Computed values

Ge1 Ni1 Si1 Y6 (space group P-6, #174)
functional: PBEsol
bulk modulus: 67 GPa

Co4 Cu1 (space group R-3m, #166)
functional: r2SCAN
bulk modulus: 201 GPa

Ba1 Ca3 O12 Ru4 (space group Pm, #6)
functional: SevenNet-0 (machine-learned potential)
bulk modulus: 155 GPa

Ba2 Ga2 Pd1 (space group C2/m, #12)
functional: PET-MAD-S 1.6 (machine-learned potential)
bulk modulus: 34 GPa

Ba2Pd2Se3S (space group Pm)
functional: PBEsol
bulk modulus: 41 GPa

Co1 Cu2 Ni3 (space group P3m1, #156)
functional: EAM (force field)
bulk modulus: 151 GPa

BaMgAg2In2 (space group P-3m1)
functional: HSE06
bulk modulus: 43 GPa

Mo3 V3 W2 (space group Immm, #71)
functional: PBEsol
bulk modulus: 262 GPa

zincblende germanium carbide (space group F-43m, #216)
functional: LDA
bulk modulus: 196 GPa

Ag6 Cu1 (space group R-3, #148)
functional: PBEsol
bulk modulus: 123 GPa

Co1 Hf2 N2 (space group I4/mmm, #139)
functional: PBEsol
bulk modulus: 267 GPa

La2 Pd2 Sn1 Zn1 (space group Pmc21, #26)
functional: r2SCAN
bulk modulus: 73 GPa

Ag5 Se4 (space group I4/m, #87)
functional: PBEsol
bulk modulus: 51 GPa

Ir6 Ti5 V1 (space group Immm, #71)
functional: PET-OMat-S (machine-learned potential)
bulk modulus: 223 GPa

Au1 Ni2 Zn1 (space group Pmmn, #59)
functional: PET-OMat-S (machine-learned potential)
bulk modulus: 154 GPa

O3 P1 Sc1 (space group R3m, #160)
functional: HSE06
bulk modulus: 96 GPa

Lu1 O3 Y1 (space group R3c, #161)
functional: PBEsol
bulk modulus: 153 GPa

Nb1 Rh1 Zr2 (space group P4/mmm, #123)
functional: PET-OMAD-S (machine-learned potential)
remark: doubtful: the cell is unstable against strain in DFT
bulk modulus: 136 GPa

ordered TaSe0.75S1.25 (space group Cm, #8)
functional: rVV10
bulk modulus: 44 GPa

Co6 Si6 Zr1 (space group P6/mmm, #191)
functional: MACE-MPA-0 (machine-learned potential)
bulk modulus: 202 GPa

Cd1 Mg2 O4 Zn1 (space group I-42m, #121)
functional: MACE-MPA-0 (machine-learned potential)
bulk modulus: 102 GPa

orthorhombic GdVO3
functional: PBEsol
remark: not the ground state
bulk modulus: 197 GPa

As5 Sc6 Se1 (space group C2/m, #12)
functional: PET-MAD-S 1.6 (machine-learned potential)
bulk modulus: 85 GPa

Cl6 In1 Ti1 Tl2 (space group R-3, #148)
functional: MACE-MPA-0 (machine-learned potential)
bulk modulus: 17 GPa

BeTl2GeTe4 (space group I-42m)
functional: PBEsol
bulk modulus: 30 GPa

Be1 Br4 Cu2 (space group I-42m, #121)
functional: PBEsol
bulk modulus: 30 GPa

LiCuIn4AsPS4 (space group Pmn21)
functional: PET-OMat-S (machine-learned potential)
bulk modulus: 50 GPa

BaAgHgGa3 (space group P63/mmc)
functional: PET-MAD-S 1.6 (machine-learned potential)
bulk modulus: 51 GPa

P1 Sc1 Se1 Zr1 (space group R3m, #160)
functional: PET-OMat-S (machine-learned potential)
bulk modulus: 99 GPa

Cs3Ag3As2 (space group R-3m)
functional: r2SCAN
bulk modulus: 21 GPa

Co2 Ni5 Pd4 (space group C2/m, #12)
functional: EAM (force field)
bulk modulus: 158 GPa

Ag1 Cl1 I2 Na2 (space group Immm, #71)
functional: PBEsol
bulk modulus: 23 GPa